crystal	case	method	remark	result
a-In–Ga–Zn–O with cation ratio In:Ga:Zn = 10:1:1	O atom (neighbours In at 2.08 Å (which has 5 O), In at 2.17 Å (5 O), In at 2.31 Å (6 O), In at 2.42 Å (6 O); 2.47 Å from the defect) at an O vacancy (charge +2; the missing O was bonded to 4 In; nearest metals In at 2.3 Å, In at 2.4 Å, In at 2.4 Å, In at 2.8 Å and In at 3.4 Å)	HSE06 on r2SCAN geometries	such values missed their lab check; a learned potential made the glass	¹⁷O quadrupolar coupling constant C_Q 2.59 MHz; electric field gradient asymmetry parameter 0.36
amorphous-phase Ga₂O₃	O atom (bonded to 2 Ga; 3.69 Å from the defect) at interstitial H (charge -1; as a hydroxyl; nearest metals Ga at 2.4 Å, Ga at 2.5 Å, Ga at 2.5 Å, Ga at 2.6 Å and Ga at 2.7 Å)	r2SCAN meta-GGA	such values missed their lab check; a learned potential made the glass; metals trap two of the electrons, and in HSE06 such forms are almost never as stable as charge +1; includes a lasting rearrangement of the glass	¹⁷O quadrupolar coupling constant C_Q 4.78 MHz; electric field gradient asymmetry parameter 0.70
InGaZnO₄ (amorphous, quench rate = 3 K/ps)	O atom (bonded to 1 In and 2 Ga; 2.71 Å from the defect) at interstitial H (charge -1; as H on metal; nearest metals Zn at 1.5 Å, Ga at 2.5 Å, Ga at 2.7 Å, In at 2.9 Å and Ga at 3.0 Å)	r2SCAN meta-GGA	such values missed their lab check; a learned potential made the glass; usually not the lowest form at this charge; includes a lasting rearrangement of the glass	¹⁷O quadrupolar coupling constant C_Q 5.71 MHz; electric field gradient asymmetry parameter 0.46
a-In–Ga–Zn–O with cation ratio In:Ga:Zn = 2:1:1	O atom (bonded to 3 In and 1 Zn; 3.38 Å from the defect) at interstitial H (charge -1; as a hydroxyl; nearest metals Zn at 2.5 Å, Ga at 2.8 Å, In at 2.8 Å, In at 3.0 Å and In at 3.0 Å)	r2SCAN meta-GGA	such values missed their lab check; a learned potential made the glass; it may ionize in a larger cell; metals trap two of the electrons, and in HSE06 such forms are almost never as stable as charge +1	¹⁷O quadrupolar coupling constant C_Q -2.44 MHz; electric field gradient asymmetry parameter 0.31
a-In–Ga–Zn–O with cation ratio In:Ga:Zn = 1:3:2	O atom (bonded to 2 Ga and 1 Zn; 3.99 Å from the defect) at interstitial H (charge -1; as H on metal; nearest metals Zn at 1.8 Å, In at 1.9 Å, Ga at 2.7 Å, In at 3.2 Å and Ga at 3.2 Å)	r2SCAN meta-GGA	such values missed their lab check; a learned potential made the glass; usually not the lowest form at this charge	¹⁷O quadrupolar coupling constant C_Q 6.38 MHz; electric field gradient asymmetry parameter 0.19
indium zinc oxide (amorphous, 1 In per 3 Zn)	O atom (bonded to 1 In and 4 Zn; to 1 In and 3 Zn without the defect; 3.82 Å from the defect) at interstitial H (charge -1; as a hydroxyl; nearest metals Zn at 2.3 Å, Zn at 2.4 Å, Zn at 2.5 Å, Zn at 2.7 Å and Zn at 2.9 Å)	LAK on r2SCAN geometries	such values missed their lab check; a learned potential made the glass; it may ionize in a larger cell; metals trap two of the electrons, and in HSE06 such forms are almost never as stable as charge +1; includes a lasting rearrangement of the glass	¹⁷O quadrupolar coupling constant C_Q -3.01 MHz
a-In–Ga–Zn–O with cation ratio In:Ga:Zn = 3:1:1	O atom (bonded to 2 In and 1 Ga; 2.93 Å from the defect) at interstitial H (charge +1; as a hydroxyl; nearest metals In at 2.6 Å, In at 2.6 Å, In at 3.0 Å, Ga at 3.2 Å and In at 3.8 Å)	HSE06 on r2SCAN geometries	such values missed their lab check; a learned potential made the glass	¹⁷O quadrupolar coupling constant C_Q 6.18 MHz
amorphous In-Ga-Zn oxide (In:Ga:Zn = 5:1:3)	O atom (bonded to 2 Ga and 1 Zn at 1.79 to 1.94 Å), defect-free, quenched sample 4	LAK on r2SCAN geometries	such values missed their lab check; a learned potential made the glass	¹⁷O quadrupolar coupling constant C_Q 5.46 MHz
a-In–Ga–Zn–O with cation ratio In:Ga:Zn = 5:1:6	O atom (bonded to 1 In and 3 Zn; 3.33 Å from the defect) at interstitial H (charge -1; as H on metal; nearest metals In at 1.9 Å, Zn at 1.9 Å, Zn at 3.0 Å, In at 3.1 Å and In at 3.3 Å)	LAK on r2SCAN geometries	such values missed their lab check; a learned potential made the glass; usually not the lowest form at this charge	¹⁷O quadrupolar coupling constant C_Q 3.46 MHz
a-In–Ga–Zn–O with cation ratio In:Ga:Zn = 4:2:3	O atom (bonded to 3 In and 1 Zn; 2.97 Å from the defect) at an O vacancy holding one H (charge -1; as H on metal; the missing O was bonded to 1 In, 1 Ga and 2 Zn; nearest metals Zn at 1.6 Å, In at 2.0 Å, In at 2.2 Å, Zn at 2.3 Å and Ga at 3.0 Å)	LAK on r2SCAN geometries	such values missed their lab check; a learned potential made the glass; it may ionize in a larger cell; metals trap two of the electrons, and in HSE06 such forms are almost never as stable as charge +1	¹⁷O quadrupolar coupling constant C_Q 2.70 MHz
amorphous In-Ga-Zn oxide (In:Ga:Zn = 3:1:2)	O atom (bonded to 1 In, 1 Ga and 1 Zn at 1.91 to 2.26 Å), defect-free, quenched sample 5	r2SCAN with semicore states	such values missed their lab check; a learned potential made the glass	¹⁷O quadrupolar coupling constant C_Q 3.47 MHz
amorphous In-Ga-Zn oxide (In:Ga:Zn = 1:2:1)	O atom (neighbours Ga at 1.93 Å (which has 4 O), In at 2.18 Å (5 O), In at 2.24 Å (6 O), In at 2.24 Å (5 O); 2.46 Å from the defect) at an O vacancy holding one H (charge +1; as H on metal; the missing O was bonded to 1 In, 2 Ga and 1 Zn; nearest metals Ga at 1.8 Å, In at 2.0 Å, Ga at 2.5 Å, Zn at 2.6 Å and Ga at 3.7 Å)	LAK on r2SCAN geometries	such values missed their lab check; a learned potential made the glass; the sign means little, as η is near 1	¹⁷O quadrupolar coupling constant C_Q 1.69 MHz; electric field gradient asymmetry parameter 0.90